{"compound": "ZnCd4Mg3O8", "space_group": "Pmm2, no. 25", "system": "neutral oxygen vacancy (V(O)) (next to 1 Cd and 5 Mg), 32-atom supercell, referenced to the pure elements", "method": "HSE", "remark": "doubtful: it includes the strain energy of another functional's geometry", "E_f [eV]": 4.84}
{"compound": "AgMo5", "space_group": "C2/m, no. 12", "system": "neutral molybdenum vacancy (V(Mo)) (site 2 of 3), 36 atoms/cell", "method": "BEEF-vdW", "density of electronic states g(E) within roughly 0.4 eV on either side of the Fermi level [states/eV per atom]": 0.757}
{"compound": "In2Cd3O6", "space_group": "R3m, no. 160", "method": "MACE-MPA-0 (machine-learned potential)", "K0 [GPa]": 113}
{"compound": "2H-NbS2", "system": "tungsten on the niobium site (W(Nb)), 1 in every 8 substituted", "method": "rev-vdW-DF2", "ΔE_sub [eV]": 0.84}
{"compound": "Ni5Pt4Ir(110) surface", "space_group": "P4/mmm, no. 123", "system": "slab thickness = 7.6 Å", "method": "r²SCAN", "work function [eV]": 5.17}
{"compound": "Fe8Ta3Mg", "space_group": "P3m1, no. 156", "system": "neutral iron vacancy (V(Fe)) (site 2 of 4), 36-atom supercell, referenced to the pure elements", "method": "PET-OMat-S (machine-learned potential)", "E_f [eV]": 2.15}
{"compound": "SrAsH(110) surface", "space_group": "P21/m, no. 11", "system": "slab thickness = 15.8 Å", "method": "r²SCAN", "surface formation energy [J m-2]": 0.37}
{"compound": "CrRh", "space_group": "Cmmm", "method": "r2SCAN+rVV10", "density of electronic states g(E) within roughly 0.2 eV on either side of the Fermi level [states/eV per atom]": 0.967, "Fermi-surface average of vF [10⁵ m/s]": 2.893}
{"compound": "orthorhombic CuGeO3", "space_group": "Pmma, no. 51", "system": "cadmium on the germanium site (Cd(Ge)), 1 in every 6 substituted", "method": "HSE", "remark": "not the ground state", "computed occupied-unoccupied gap [eV]": 1.883, "total magnetic moment per cell [μ_B]": 4, "largest local magnetic moment (spin contribution) [μ_B]": 0.783}
{"compound": "Al3RhIr2Hf3(10-10) surface", "space_group": "P-62m, no. 189", "system": "slab thickness = 12.4 Å", "method": "HSE", "density of electronic states g(E) within roughly 0.2 eV on either side of the Fermi level [states/eV per atom]": 0.469}
{"compound": "NiCoRu2Ge4(010) surface", "space_group": "Cm, no. 8", "system": "slab thickness = 3.7 Å", "method": "r²SCAN", "work function [eV]": 4.84}
{"compound": "SnV4Ta3", "space_group": "P4/mmm, no. 123", "system": "neutral tin antisite on the vanadium site (Sn(V)), 32 atoms/cell", "method": "HSEsol", "density of electronic states g(E) within roughly 0.4 eV on either side of the Fermi level [states/eV per atom]": 0.741}